According to ωB97X-D3(BJ), gaseous Nb(NH2)4Cl has a magnitude of the dipole moment of 4.61 D.
According to ωB97X-D3(BJ), gaseous ReF5I has a magnitude of the dipole moment of 2.50 D.
According to ωB97X-D3(BJ), gaseous Zn(C2H5)(dmap) (dmap: 1-dimethylamino-2-propoxide) has a magnitude of the dipole moment of 4.27 D.
According to ωB97M-V without VV10//ωB97X-D3(BJ), gaseous AsH(NEtMe)2 (name: bis(ethylmethylamino)arsine) has a permanent electric dipole moment of 1.21 D.
At the ωB97X-D3(BJ) level, gaseous Ta(CH3N(CH3)NH)Br4 shows a magnitude of the dipole moment of 7.28 D.
According to ωB97X-D3(BJ), gaseous MoH2CpF has a magnitude of the dipole moment of 3.53 D.
At the ωB97X-D3(BJ) level, gaseous RhH(SiHCl2)(EtCp) (remark: a species has a lower, rearranged form) shows a magnitude of the dipole moment of 2.92 D.
According to ωB97X-D3(BJ), gaseous Ir(C2H5)(acac)(cod)I (acac: acetylacetonate, cod: 1,5-cyclooctadiene) has a magnitude of the dipole moment of 5.56 D.
At the ωB97X-D3(BJ) level, gaseous Ta(CH3S)F4 shows a magnitude of the dipole moment of 2.30 D.
At the rev-vdW-DF2 level, gaseous GaC15H34NO, the monomer of Ga2(C7H16NO)2(tBu)4 (C7H16NO has SMILES CC(C)(C)NCCC[O-]) (from the crystal with space group C2/c, 4 formula units per primitive cell, an ordered model of a disordered crystal) shows a dipole moment magnitude of 5.50 D.
According to ωB97X-D3(BJ), gaseous IrH(hfac)(CH3)(CO) (hfac: hexafluoroacetylacetonate) has a magnitude of the dipole moment of 0.55 D.
At the ωB97M-V without VV10//ωB97X-D3(BJ) level, gaseous PMe2(NiPr2) (name: (diisopropylamino)dimethylphosphine) shows a permanent electric dipole moment of 1.35 D.
According to ωB97X-D3(BJ), gaseous MoH(C2H5)CpI(CO)2 has a magnitude of the dipole moment of 5.54 D.
At the ωB97M-V without VV10//ωB97X-D3(BJ) level, gaseous MgH(NEt2) (name: (diethylamido)hydridomagnesium) shows a permanent electric dipole moment of 1.00 D.
According to ωB97X-D3(BJ), gaseous Sn(NH2)4 has a magnitude of the dipole moment of 0.04 D.
According to ωB97M-V without VV10//ωB97X-D3(BJ), gaseous CoH(cod) (name: (1,5-cyclooctadiene)hydridocobalt) (remark: a ground state's spin is unsure) has a permanent electric dipole moment of 4.65 D.